Computed values

We ran PBEsol ΔSCF on r2SCAN+rVV10 geometries on a surface Mg atom (bonded to 5 O, and to N of the adsorbate; 0.1 Å above the adsorbate-free surface's top heavy atom; one of 2 alike) beside intact adsorbed SiH2(NEt2)2 on clean (100)-oriented MgO surface (0.57 nm⁻² coverage) (remark: its lab check passed, but had no case like this) and found that its core-level Mg 2p3/2 binding-energy shift (relative to the substrate's own line) is 0.55 eV.